| compound | symmetry | system | method | remark | result |
|---|---|---|---|---|---|
| triclinic Ge₃O₂₄P₆Sr₂Zn | P1, triclinic | - | r²SCAN | - | computed bandgap energy 4.7 eV |
| rhombohedral I₂Pb₂Se | R3̄m, rhombohedral | - | HSE06+D3 | - | computed E_g (direct) 1.75 eV; computed band gap including spin-orbit coupling 1.04 eV; volumetric mass density 7.12 g cm⁻³; energy relative to competing phases 9 meV/atom |
| monoclinic CsIrO₈S₂ | C2/m, monoclinic | - | HSE | - | magnetic moment per atom 0.0 μ_B/atom |
| cubic FeNi₃Si₈ | Pm3̄m, cubic | (111) surface | r²SCAN | - | E_ad (intact H₂O, r2SCAN) -0.25 eV |
| rhombohedral CdHgSSe | R3m, rhombohedral | interstitial silver (Agᵢ) | r²SCAN+rVV10 | may include the filling of a band | binding energy for single-Ag insertion -1.26 eV |
| Y3Pd | Pnma | - | r²SCAN | - | magnetic moment per atom 0.2 μ_B/atom |
| tetragonal Ag₂HgSnTe₄ | P4̄2m, tetragonal | - | r²SCAN+rVV10 | - | G 12 GPa; tensile modulus 32 GPa |
| hexagonal Au₃CuSi₄Y₄ | P6₃/mmc, hexagonal | - | r²SCAN | - | atomic volume 20 Å3/atom |
| triclinic CrIn₂₈Mg₃N₃₂ | P1, triclinic | - | r²SCAN | - | G 55 GPa; tensile modulus 145 GPa |
| monoclinic Au₁₅Cu₂In₂Nb | C2/m, monoclinic | - | HSE | - | heat of formation -0.1 eV per atom |
| Ga5O7 | Pc | - | r²SCAN | - | heat of formation -2.0 eV per atom |
| Ti2ReGa5 | P4/mmm | - | r²SCAN | - | magnetic moment per atom 0.0 μ_B/atom |